With r2SCAN+rVV10 and HSE06, we obtain for Eu4OCl6 (#186) a strongest infrared line of 380 cm-1, a strongest infrared line's intensity of 625 km/mol, a total infrared intensity of 2287 km/mol and a highest polar longitudinal frequency of 407 cm-1.
Calculations on SrPtGe3 (I4mm) with PBEsol + SOC yield a resistivity at 300 K (a) of 20 μΩ cm and a resistivity at 300 K (c) of 27 μΩ cm.